1. ZnHg4Se2Te3 (I-4m2, No. 119), (001) in-plane biaxial strain of -1%: DFT-r2SCAN energy relative to the unstrained cell 0.924 meV/atom, mean in-plane stress, positive in tension -0.451 GPa
2. SrMg2Sb2O8 (R-3, No. 148), (0001) in-plane biaxial strain of +2.25%: PET-MAD-S 1.6 (machine-learned potential) energy relative to the unstrained cell 8.124 meV/atom, mean in-plane stress, positive in tension 4.183 GPa
3. Hg4ZnSe4Te (Imm2), +2% biaxial strain in the (001) plane: DFT-PBEsol energy relative to the unstrained cell 2.979 meV/atom, mean in-plane stress, positive in tension 0.836 GPa
4. Sc2Si4O11 (P-1, No. 2), +1.6% axial strain in the [100] direction: r²SCAN+D3(BJ) energy relative to the unstrained cell 1.429 meV/atom, uniaxial stress, positive in tension 2.178 GPa
5. CsHgGaF6 (P312, No. 149), [11-20], [1-100] shear strain component = +4.5%: DFT-r2SCAN energy relative to the unstrained cell 0.803 meV/atom, shear stress 0.315 GPa
6. LuGa2Al2 (I4/mmm, No. 139), (001) in-plane biaxial strain of +1%: DFT-PBEsol (remark: doubtful) energy relative to the unstrained cell 1.307 meV/atom
7. Ni6CuAgGa4 (I4/mmm), +1% biaxial strain in the (100) plane: PET-MAD-S 1.6 (machine-learned potential) energy relative to the unstrained cell 2.000 meV/atom, mean in-plane stress, positive in tension 2.613 GPa
8. α2-Ti3Al, (11-20)-plane biaxial strain: +1%, cell clamped out of plane: DFT-HSE06 energy relative to the unstrained cell 3.108 meV/atom, mean in-plane stress, positive in tension 2.743 GPa
9. Ca6SnSiO2 (P4/mmm), +2.4% biaxial strain in the (110) plane: DFT-PBEsol energy relative to the unstrained cell 9.376 meV/atom, mean in-plane stress, positive in tension 2.951 GPa
10. Sb2Se2Te (R3m, No. 160), [11-20], [0001] shear strain component = +3.6%: rev-vdW-DF2 energy relative to the unstrained cell 2.997 meV/atom, shear stress 0.905 GPa
11. Mg2Ge2P3As (Pm, No. 6), -3% axial strain in the [001] direction: DFT-r2SCAN energy relative to the unstrained cell 5.047 meV/atom, uniaxial stress, positive in tension -2.256 GPa
12. Ti3Re8Al (P3m1), +3% biaxial strain in the (0001) plane: DFT-PBEsol energy relative to the unstrained cell 33.94 meV/atom, mean in-plane stress, positive in tension 11.23 GPa
13. Mg3Nb6O11 (P-3m1, No. 164), (10-10) in-plane biaxial strain of +0.75%: DFT-PBEsol energy relative to the unstrained cell 1.269 meV/atom, mean in-plane stress, positive in tension 2.596 GPa
14. Cu6InSn (P-6m2, No. 187), (0001) in-plane biaxial strain of -0.75%: PET-OMat-S (machine-learned potential) energy relative to the unstrained cell 0.872 meV/atom, mean in-plane stress, positive in tension -1.296 GPa
15. Ti4PtGa (I422), +1.6% biaxial strain in the (110) plane: SevenNet-l3i5 (machine-learned potential) energy relative to the unstrained cell -0.538 meV/atom, mean in-plane stress, positive in tension -0.088 GPa
16. CsY5S8 (C2/m, No. 12), (001) in-plane biaxial strain of -1.2%: DFT-r2SCAN energy relative to the unstrained cell 2.761 meV/atom, mean in-plane stress, positive in tension -1.290 GPa